First-principles data

Q: What does hybrid DFT (HSE06) give for the calcium silver vanadium oxide CaAgVO$_{4}$ (Pnma)?
A: The calculated direct band gap is 3.94 eV and the calculated band gap including spin-orbit coupling is 3.72 eV.

Q: What does DFT (r2SCAN) give for intermetallic Ca$_{2}$Au$_{7}$Sn$_{2}$ (C2/m)?
A: The 400–700 nm absorption cross section per volume of a sphere in water in the small-particle limit is 21 μm²/μm³ and the 700–1350 nm absorption cross section per volume of a sphere in water in the small-particle limit is 4.6 μm²/μm³.

Task: estimate the r2SCAN+rVV10 result for C$_{14}$H$_{16}$F$_{2}$O$_{2}$ (P$\bar{1}$).
Answer: mean Bader basin volume V$_{Bader}$ of C 9.2 Å³, mean Bader basin volume V$_{Bader}$ of H 6.2 Å³, mean Bader basin volume V$_{Bader}$ of O 14.1 Å³ and mean Bader basin volume V$_{Bader}$ of F 15.6 Å³

Q: What does DFT (r2SCAN) give for the lutetium molybdenum carbide Lu$_{2}$Mo$_{2}$C$_{3}$ (C2/m)?
A: The principal EFG component V$_{zz}$ at the Lu site is -15.3 ×10²¹ V/m², the Lu-site field-gradient asymmetry parameter is 0.35, the absolute value of the nuclear quadrupole coupling constant of lutetium is 1295 MHz, the highest nuclear quadrupole resonance frequency of lutetium is 274 MHz, the principal EFG component V$_{zz}$ at the Mo site is -10.2 ×10²¹ V/m² and the Mo-site field-gradient asymmetry parameter is 0.22.

Task: estimate the DFT (r2SCAN) result for tetragonal NaNbO$_{3}$ (P4/mbm).
Answer: ratio of bulk modulus to shear modulus 1.31, P-wave velocity V$_{P}$ 8.05 km/s, shear-wave speed c$_{s}$ 4.96 km/s, mean sound velocity v$_{m}$ 5.47 km/s, Debye temperature θ$_{D}$ 713 K and amorphous limit of the lattice thermal conductivity 1.9 W/mK

Q: What does r2SCAN+U give for FeClF (P4$_{2}$/mmc)?
A: The mean Bader basin volume V$_{Bader}$ of Fe is 10.7 Å³, the mean Bader basin volume V$_{Bader}$ of Cl is 25.5 Å³ and the mean Bader basin volume V$_{Bader}$ of F is 14.8 Å³.

Task: estimate the r2SCAN+rVV10 result for La4AuO4I3 (Amm2).
Answer: effective hole mass parallel to b 2.6 m₀, hole eff. mass (c direction) 3.6 m₀ and effective hole mass parallel to a 5.6 m₀

Task: estimate the DFT (r2SCAN) result for intermetallic Mg$_{5}$Ag$_{4}$Sn (P4/mmm).
Answer: ρλ along the worst axis 15.7 ×10⁻¹⁶ Ω m²

Task: estimate the DFT (r2SCAN) result for intermetallic Ba$_{2}$Pd$_{4}$Zn$_{3}$Sn (P$\bar{4}$m2).
Answer: principal EFG component V$_{zz}$ at the Ba site 2.47 ×10²¹ V/m², Ba-site field-gradient asymmetry parameter 0.74, absolute value of the nuclear quadrupole coupling constant of barium 14.1 MHz, highest nuclear quadrupole resonance frequency of barium 7.65 MHz, principal EFG component V$_{zz}$ at the Sn site -9.02 ×10²¹ V/m² and Sn-site field-gradient asymmetry parameter 0.00

Q: What does DFT (r2SCAN) give for intermetallic Ti$_{2}$W (P$\bar{3}$m1)?
A: The electronic density of states N(E$_{F}$) with SO coupling is 1.03 per eV per atom and the SOC-corrected cohesive energy is 5.61 eV atom⁻¹.

Q: What does r2SCAN+U+rVV10 give for the manganese fluoride MnF$_{5}$ (Pnma)?
A: The mean Bader basin volume V$_{Bader}$ of Mn is 5.9 Å³ and the mean Bader basin volume V$_{Bader}$ of F is 14.2 Å³.

Q: What does DFT (r2SCAN) give for the titanium gallium hydride Ti$_{3}$GaH (Pm$\bar{3}$m)?
A: The ε$_{2}$ at 3 eV excluding the intraband (Drude) term is 14 and the ε$_{2}$ at 5 eV excluding the intraband (Drude) term is 7.3.

Task: estimate the DFT (r2SCAN) result for Ti4ZnGa11 (P4mm).
Answer: minimum Ti–Ga interatomic distance 2.70 Å, minimum Ga–Ga interatomic distance 2.71 Å and minimum Ti–Zn interatomic distance 2.71 Å

Q: What does DFT (r2SCAN) give for HfTiSbP (P63mc)?
A: The density of states at the Fermi level is 0.26 per eV per atom.

Task: estimate the DFT (r2SCAN) result for intermetallic Ag$_{5}$Zn$_{3}$ (Cmmm).
Answer: ρλ along the worst axis 11.0 ×10⁻¹⁶ Ω m²

Q: What does DFT (r2SCAN) give for CaMgZn (Cmcm)?
A: The zinc 3d occupation number per atom is 10 and the occupied Zn 3d band center relative to the Fermi level is -7.35 eV.